Computed values

According to r²SCAN, an O atom (bonded to 1 In and 2 Ga; 3.50 Å from the defect) at interstitial H (charge -1; as H on metal; nearest metals Ga at 1.6 Å, Ga at 2.5 Å, In at 2.7 Å, Ga at 3.2 Å and Ga at 3.8 Å) in low-density amorphous InGaZnO$_4$ (5.24 g/cm³) (remark: not checked against measurements; a learned potential made the glass; usually not the lowest form at this charge; without the cell's charged background, about 0.2 eV higher per unit of positive charge; with the core hole its sign may differ) has an initial-state O 1s core-level shift (CLS) from the mean O binding energy in the defect-free film of 0.34 eV and an O 1s binding energy shift without final-state effects, relative to the same atom in the absence of the defect of 0.01 eV.